{"formula": "K2Au2ThTe4 (potassium gold thorium telluride)", "sg": "C2/m, #12", "xc": "r²SCAN+rVV10", "principal component of the electric field gradient at the gold site [×10²¹ V/m²]": 30.9, "EFG asymmetry parameter η at the Au site": 0.17}
{"formula": "Pmmn Cu3Sn(100) on Pnnm FeSe2(010)", "xc": "r²SCAN+rVV10 with HSE06 band edges", "remark": "this method failed a lab check: a barrier's change between two metals on one substrate", "n-type SBH [eV]": 0.99, "p-type SBH [eV]": 0.57}
{"formula": "NbPd6Pt2 intermetallic", "sg": "C2/m, #12", "xc": "r2SCAN", "principal component of the electric field gradient at the platinum site [×10²¹ V/m²]": -9.15, "EFG asymmetry parameter η at the Pt site": 0.32}
{"formula": "V3W3Al2 intermetallic", "sg": "R32, #155", "xc": "r2SCAN", "E_hull [meV per atom]": 46}
{"formula": "CsMn(CN)3", "sg": "Fm-3m, #225", "case": "temperature: 300 K", "xc": "r2SCAN", "percentage contribution of four-phonon processes to the scattering of heat-carrying phonons": 22, "percentage contribution of tunneling to thermal conductivity": 9}
{"formula": "YB12 contact to InGaAs2(110)", "xc": "r²SCAN with HSE06 band edges", "remark": "this method failed its lab check", "n-type SBH [eV]": -0.22}
{"formula": "Ti6CrGa5 intermetallic", "sg": "Immm, #71", "xc": "r²SCAN + spin-orbit coupling", "Cr orbital magnetic moment (spin quantization axis along c) [μB]": -0.013, "Cr orbital moment for magnetization along the b axis [μB]": -0.017}
{"formula": "BaSrPdAu intermetallic", "sg": "Amm2, #38", "xc": "r2SCAN", "principal component of the electric field gradient at the gold site [×10²¹ V/m²]": 21.5, "EFG asymmetry parameter η at the Au site": 0.26, "absolute value of the nuclear quadrupole coupling constant of gold [MHz]": 285, "highest-frequency Au NQR line [MHz]": 144}
{"formula": "Fe2RhIr3 intermetallic", "sg": "Cmcm, #63", "xc": "r2SCAN", "principal component of the electric field gradient at the iron site [×10²¹ V/m²]": -0.57, "EFG asymmetry parameter η at the Fe site": 0.48, "EFG asymmetry parameter η at the Rh site": 0.49}
{"formula": "LiLaGe (lithium lanthanum germanide)", "sg": "P-62m, #189", "xc": "r2SCAN", "EFG asymmetry parameter η at the Li site": 0.30, "absolute value of the nuclear quadrupole coupling constant of lithium [MHz]": 0.049, "highest-frequency Li NQR line [MHz]": 0.025}
{"formula": "Mg5Au intermetallic", "sg": "Cmcm, #63", "xc": "r2SCAN", "principal component of the electric field gradient at the gold site [×10²¹ V/m²]": 16.2, "EFG asymmetry parameter η at the Au site": 0.20, "absolute value of the nuclear quadrupole coupling constant of gold [MHz]": 214, "highest-frequency Au NQR line [MHz]": 108}
{"formula": "As0.13Sb0.1Te0.77 glass", "xc": "r2SCAN", "zero-frequency dielectric constant": 28.425}
{"formula": "In(101)/BaO-terminated cubic perovskite-type BaTiO3(001) interface", "xc": "r²SCAN+rVV10", "interfacial distance [Å]": 3.17}
{"formula": "NaHgGaBr4 (sodium mercury gallium bromide)", "sg": "C2/m, #12", "xc": "r²SCAN+rVV10", "principal component of the electric field gradient at the mercury site [×10²¹ V/m²]": -2.33, "EFG asymmetry parameter η at the Hg site": 0.20}
{"formula": "Hf3MnPt12 intermetallic", "sg": "P4/mmm, #123", "xc": "r²SCAN + spin-orbit coupling", "Mn orbital magnetic moment (spin quantization axis along c) [μB]": 0.028, "Mn orbital moment for magnetization along [110] [μB]": 0.026}
{"formula": "Ba3HfF10 (barium hafnium fluoride)", "sg": "Cmcm, #63", "case": "antisite Hf on the Ba sublattice, Wyckoff 4c, x = 0, y = 0.11, z = 0.25, in the chemical potential limit that most favors the defect", "xc": "r²SCAN with HSE06 band edges", "formation energy with the Fermi level at midgap [eV]": -2.40}